First-principles data

At the r2SCAN on HSE06 geometries level, Ga on Zr's site next to N on O's site in monoclinic ZrO2 (P21/c) (charge -1, spin 1/2, on the O site with 3 Zr at a mean 2.09 Å, about C1 symmetry, nucleus: O with 4 Zr at 2.13 to 2.30 Å, 3.06 Å from the atom with the most spin) (remark: this charge is never the stable one) shows a quadrupole coupling eQVzz/h of ¹⁷O of -0.74 MHz and a net spin on the atom (in its Voronoi cell) of 0.013 electrons. According to r2SCAN on HSE06 geometries, a Rh_Al center in sapphire (Al2O3) (charge -1, spin 1/2, about C1 symmetry, nucleus: O with 3 Al at 1.77 to 1.89 Å and 1 Rh at 2.16 Å, 2.16 Å from the atom with the most spin) has a quadrupole coupling eQVzz/h of ¹⁷O of 2.07 MHz and a net spin on the atom (in its Voronoi cell) of 0.087 electrons. At the r2SCAN on HSE06 geometries level, a nearest-neighbor Li_Ga–Ti_Ga pair in beta-Ga2O3 (charge +2, spin 3/2, on the Ga site with 4 O at a mean 1.84 Å and the Ga site with 6 O at a mean 2.00 Å, about Cs symmetry, nucleus: O with 1 Li at 1.89 Å and 2 Ga at 1.89 to 2.01 Å, 2.99 Å from the atom with the most spin, mean of 2 alike) (remark: the ground state is unsure) shows a quadrupole coupling eQVzz/h of ¹⁷O of -10.6 MHz and a net spin on the atom (in its Voronoi cell) of 0.744 electrons. According to r2SCAN on HSE06 geometries, Si on Hf's site next to Ti on Hf's site in monoclinic HfO2 (P21/c) (charge +1, spin 1/2, about C1 symmetry, nucleus: O with 3 Hf at 2.06 to 2.16 Å, 2.57 Å from the atom with the most spin) (remark: a lower, rearranged state exists) has a quadrupole coupling eQVzz/h of ¹⁷O of -1.13 MHz and a net spin on the atom (in its Voronoi cell) of 0.015 electrons. According to r2SCAN on HSE06 geometries, Mg on Hf's site next to Si on Hf's site in HfZrO4 (Pc) (polar orthorhombic phase, Hf and Zr in alternate (001) planes, charge -1, spin 1/2, about C1 symmetry, nucleus: O with 2 Hf at 2.08 to 2.15 Å, 1 Zr at 2.20 Å and 1 O at 2.34 Å, 2.34 Å from the atom with the most spin) (remark: this charge is never the stable one) has a quadrupole coupling eQVzz/h of ¹⁷O of -2.46 MHz and a net spin on the atom (in its Voronoi cell) of 0.235 electrons. According to r2SCAN on HSE06 geometries, Ga on Mg's site next to Ti on Mg's site in MgO (Fm-3m) (charge -1, spin 1, about C2v symmetry, nucleus: O with 4 Mg at 1.90 to 2.11 Å and 1 Ti at 2.16 Å, 2.16 Å from the atom with the most spin, mean of 2 alike) has a quadrupole coupling eQVzz/h of ¹⁷O of 1.90 MHz and a net spin on the atom (in its Voronoi cell) of 0.046 electrons. According to hybrid DFT (HSE06), a nearest-neighbor Al_Y–H_i pair in C-type Y2O3 (charge +2, spin 1/2, on the Y site with 6 O at a mean 2.28 Å, about C1 symmetry, nucleus: O with 4 Y at 2.23 to 2.38 Å, 2.75 Å from the atom with the most spin) (remark: the sign means little, as η is near 1) has a quadrupole coupling eQVzz/h of ¹⁷O of -1.12 MHz and a field-gradient asymmetry η of 1. At the DD-PBE0 on HSE06 geometries level, a nearest-neighbor Ga_Si–Li_i pair in low quartz (SiO2) (charge -1, spin 1/2, about C1 symmetry, nucleus: O with 1 Si at 1.57 Å and 1 Ga at 1.88 Å, 1.88 Å from the atom with the most spin) (remark: this charge is never the stable one; the sign means little, as η is near 1) shows a quadrupole coupling eQVzz/h of ¹⁷O of -3.15 MHz.